DFT results

Compound  Symmetry  Case  Functional  Calculated band-gap energy [eV]
monoclinic Al5 Co2 Cu2 Ir1  C2/m  (010) surface plane, 6.0 Å slab  HSE06  0.00
CdHg2Se3  Cc  -  B1WC  0.39
tetragonal Hf4 Mo1 Pd3  P4/mmm  -  SOGGA  0.00
monoclinic Mg2 Nb2 O7  C2/m  (110) surface plane, 5.2 Å slab  HSEsol  5.30
tetragonal Hf1 In1 Pt1 Rh1  I-4m2  -  HSE06  0.00
orthorhombic Ru3 Sc2 Si3 Ti1  Amm2  (010) surface plane, 11.6 Å slab  HSE12  0.00
monoclinic Ca1 O6 V2  C2/m  -  r2SCAN  3.14
monoclinic Nb1 Se4 Y1  C2/c  -  HSE06  0.36